Formula & Case & Method & Remark & Al 2p3/2 binding energy (referenced to the vacuum level of the adsorbate-free surface, calibrated to one measured line) [eV] \\
\hline
hydroxylated alpha-phase Al$_{2}$O$_{3}$ (0001) with 15.3 × 10¹⁴ bridging OH groups per cm² & surface Al atom (bonded to 5 O; 1.4 Å below the adsorbate-free surface's top heavy atom; one of 2 alike) beside reacted TaBr5 (turned into Br5HOTa (with OH from the slab, with no bond to the surface)), surface concentration Γ = 0.73 nm⁻² & HSE06 ΔSCF on r2SCAN+rVV10 geometries & its lab check passed, but had no case like this; its calibration, in a metal, may not carry over; other products may be lower & 77.87 \\